At the r2SCAN on r2SCAN+rVV10 geometries level, a free-standing (001) film of 6 cation layers cut from monoclinic (P21/c) ZrO2 (2×1 cell, bare, doped with 1 Y for Zr and 1 interstitial H per 54 Å² cell, dopants in the outermost cation layer) (remark: not checked against measurements) shows a doping energy with bixbyite Y2O3 and H2O as reservoirs and monoclinic ZrO2 as product phase of -1.392 eV per Y and a vacuum-level offset of the doped film minus that of the undoped film (dopant-side face relative to the opposite face) of -1.22 eV.